Computed values

compound  symmetry  system  theory  result
C9H12O3S  P21  -  r2SCAN+rVV10  C44 7.4 GPa; C55 10.6 GPa; C66 10.3 GPa; C15 4.8 GPa; C25 -2.3 GPa; C35 1.3 GPa
orthorhombic Co3Pt  Pmm2  -  DFT (r2SCAN)  bare conduction-electron plasma energy E_p 5.81 eV; smallest principal value of unscreened ħω_p 5.48 eV; lowest bulk plasmon energy 22.28 eV; Q_LSP (−ε′/ε″) at 633 nm 0.34; solar absorptance at zero transmittance 31 %; luminous transmittance of a 10 nm thick film 13 %
monoclinic Au8Sn3  C2/m  -  DFT (r2SCAN)  mean Bader atomic volume of gold 20.8 Å3; mean Bader atomic volume of tin 18.7 Å3
monoclinic Cs3PbPu2O9  Cm  -  DFT (r2SCAN)  calculated minimum vertical gap between the valence and conduction bands 0.96 eV; calculated E_gap with SO coupling 0.66 eV
rhombohedral Mg4Pd3Pt  R-3m  -  DFT (r2SCAN)  450 nm reflectance 53 %; 550 nm reflectance 64 %; 633 nm reflectance 69 %; 650 nm reflectance 70 %
monoclinic AgZn11Ga17  Cm  -  DFT (r2SCAN)  d_NN(Ga–Ga) 2.56 Å; shortest Zn–Ga bond length 2.56 Å; shortest Ag–Ga bond length 2.61 Å; d_NN(Zn–Zn) 2.64 Å
triclinic C12H9Cl4N2O2  P-1  -  r2SCAN+rVV10  calculated minimum vertical gap between the valence and conduction bands 0.92 eV
tetragonal SrAg2GaGe  I4mm  -  DFT (r2SCAN)  number of electrons in occupied 4d states per Ag atom 9.8; occupied Ag 4d band center relative to the Fermi level -5.03 eV; number of electrons in occupied 4s states per Ga atom 1.4; occupied Ga 4s band center relative to the Fermi level -6.34 eV; number of electrons in occupied 4p states per Ga atom 2.6; occupied Ga 4p band center relative to the Fermi level -2.47 eV
C12H14O2S  P-1  -  r2SCAN+rVV10  shortest C–H bond length 1.08 Å; d_NN(C–C) 1.37 Å; shortest C–O bond length 1.37 Å; shortest O–S bond length 1.50 Å
triclinic C20H16Cl6N4O4  P-1  -  r2SCAN+rVV10  hole effective mass along a 3.0 m_e; hole mass 5° off the ab-plane normal 20 m_e
RbNaZn2Br6  C2/c  -  r2SCAN+rVV10  shortest Zn–Br bond length 2.32 Å; shortest Na–Br bond length 2.83 Å; shortest Rb–Br bond length 3.41 Å
rhombohedral CoPt4  R-3m  -  DFT (r2SCAN)  atomic volume 14.6 Å³/atom
tetragonal Li2CmMo4PoO16  P-4  -  DFT (r2SCAN)  shortest Mo–O bond length 1.76 Å; shortest Li–O bond length 2.19 Å; shortest Po–O bond length 2.31 Å; closest curium–oxygen separation 2.40 Å
rhombohedral Rb4Sm3BiSe8  R-3m  -  r2SCAN+rVV10 shifted to the HSE06 gap  static index of refraction (electronic only) 2.41; electronic contribution to the dielectric constant 5.79; refractive index at 589 nm 2.60; static electronic birefringence 0.163; birefringence (λ = 589 nm) 0.236; Abbe number V_d 9.1
rhombohedral NaAmS2  R-3m  -  DFT (r2SCAN)  free-carrier plasma frequency 1.64 eV; Fermi velocity v_F (rms) 2.02 ×10⁵ m/s; electrical resistivity times electron MFP 41.4 ×10⁻¹⁶ Ω m²; minimum plasma frequency 0.81 eV; largest principal value of ω_p 1.92 eV; best-axis ρλ 31.9 ×10⁻¹⁶ Ω m²
Ca3Au7Sn2Ge2  Imm2  119Sn Mössbauer spectrum  DFT (r2SCAN)  Sn IS vs. CaSnO3 or SnO2 1.97 mm/s; QS(Sn) -0.91 mm/s; tin electric field gradient (V_zz) 10.2 ×10²¹ V/m²; η of the EFG at Sn 0.71